PbI4 in I4/mmm
functional: rev-vdW-DF2
density ρ: 5.75 g/cc
signed distance to the hull of all other phases (positive above): 285 meV atom⁻¹
N(EF): 2.01 per eV per atom

Nb2C in P-3m1
functional: DFT-PBEsol
electron-phonon resistivity at 300 K: 35.3 μΩ-cm
experiment: Nb2C (hcp, P63/mmc): resistivity 65 μΩ cm (298 K)

LiMg2Ga2 in P4/mbm
functional: DFT-r2SCAN
bandwidth of hyperbolic dispersion: 0.00 eV
CIELAB chroma: 2
perceptual lightness L*: 88
red–green coordinate a*: 2
yellowness (b*): 0.00
smallest eigenvalue of the plasma frequency tensor: 4.62 eV

NaCaTaSe2S2 in Pnma
functional: r2SCAN+rVV10
theoretical Kane energy parameter of the lowest vertical band-to-band transition: 0.46 eV

V2GaAl5 in P4/mmm
functional: DFT-r2SCAN
cell volume per atom: 14.4 Å³ per atom

Ba2N3 in P-1
functional: r2SCAN+rVV10
maximum local magnetic moment: 0.10 μ_B
magnetisation μ0M: 0.02 T
magnitude of the spin polarization at the Fermi level: 11 %
energy gain of the FM state over the most stable alternative spin configuration: 23 meV per magnetic atom

Na5AgTe3 in I-4m2
functional: DFT-PBEsol
enthalpy of formation: -0.73 eV per atom

PbSn(BO3)2 in R-3
functional: DFT-r2SCAN
electron DOS mass: 0.54 m_0
minimum directional electron effective mass: 0.47 m_0
electron effective mass in the heaviest direction: 0.81 m_0
splitting between the lowest and next conduction bands at the conduction band minimum: 1.67 eV
DOS effective mass md* for holes: 8.97 m_0
hole effective mass in the lightest direction: 1.66 m_0

MgNiP2 in P21/c
functional: DFT-r2SCAN
magnetic moment per atom: 0.00 μB per atom

TlInSe2 in I4/mcm
functional: HSE06+D3
enthalpy of formation: -0.62 eV per atom

Tl2Au2ThTe4 in C2/m
functional: r2SCAN+rVV10
cell volume per atom: 30.3 Å³ per atom

Ag2ZnTiS4 in I-4
functional: r2SCAN, of the electrons alone, at long wavelengths
double refraction: 0.056
refractive index (RI): 2.763

CsKO in F-43m
functional: DFT-r2SCAN
remark: without LO-TO splitting
maximum zone-center phonon frequency (no LO-TO splitting): 167 1/cm

SrRh2GeSi in I4mm
functional: DFT-PBEsol
magnetic moment per atom: 0.00 μB per atom

La3Tl5 in Cmcm
functional: r2SCAN+rVV10
highest plasma frequency ωp in any direction: 2.39 eV
maximum-to-median ratio of the three principal plasma frequencies: 1.0

MgIn2Se2S2 in R-3m
functional: r2SCAN+rVV10, averaged at 300 K
average hole effective mass: 2.72 m_0

LiCa3NbN4 in P-1
functional: an optimally tuned hybrid (PBE-based, with a spin-orbit correction)
theoretical band gap indirectness (E_dir − Eg) from the optimally tuned hybrid: 0.14 eV

Sn2SbTe2 in I4/mmm
functional: r2SCAN, from the optical spectrum
conduction-electron plasma energy: 1.57 eV

Ga2HfSe4 in P-3m1
functional: r2SCAN+D4
cell volume per atom: 25.1 Å³ per atom

2H-CuScO2, temperature: 300
functional: Boltzmann equation in PET-MAD, on a structure that the potential relaxed and DFT didn't
Tr(κL)/3 at 300 K (BTE, ML interatomic potential): 24.20 W/(m·K)
lattice thermal conductivity (LTC) along the highest-LTC direction, MLFF-based BTE, 300 K: 32.10 W/(m·K)
lattice contribution to the thermal conductivity at 300 K, minimized over direction (Boltzmann equation, ML interatomic potential): 20.26 W/(m·K)
MLIP-based Boltzmann-transport lattice thermal conductivity anisotropy (highest/lowest direction) at 300 K: 1.59
average isotopically pure lattice thermal conductivity at 300 K (BTE, machine-learning potential): 24.92 W/(m·K)
mean relative phonon linewidth at 300 K (BTE, machine-learning potential): 1.4 %

CaEr4Sn4Te11 in C2/m
functional: DFT-r2SCAN
remark: 4f moments left out
magnetic moment per atom: 0.00 μB per atom

Ca2Ge in P63/mmc
functional: r2SCAN+rVV10
LSPR quality factor −ε′/ε″ (λ = 300 nm): 0.09

CaCuH in Cmcm
functional: PBEsol with the coupling to phonons
electronic specific heat coefficient γ: 2.28 mJ/(mol K²)

In2SbO5 in Cmcm
functional: DFT-r2SCAN
cell volume per atom: 14.6 Å³ per atom

YPdSn in F-43m
functional: a learned potential, quasi-harmonic to first order, on a structure that the potential relaxed and DFT didn't
coefficient of linear thermal expansion parallel to c at 300 K (machine learning force field): 11.1 10⁻⁶/K

CaAgBi in Pnma
functional: DFT-r2SCAN
magnetic moment per atom: 0.00 μB per atom

Hf3Zr3ReBi2 in Ama2
functional: DFT-r2SCAN
enthalpy of formation: -0.33 eV per atom

gamma-MgH2 in Pbcn, (0 1 0)-oriented surface
functional: DFT-r2SCAN
ionization potential (IP): 6.30 eV

LiBiO3 in R3c
functional: DFT-r2SCAN
enthalpy of formation: -1.33 eV per atom

MnBr3 in R3
functional: r2SCAN+rVV10, averaged at 300 K
average hole effective mass: 7.86 m_0

CaSmCoO4 in I4mm
functional: DFT-r2SCAN
enthalpy of formation: -2.73 eV per atom

HgTl3Bi in I4mm
functional: r2SCAN+rVV10
enthalpy of formation: -0.02 eV per atom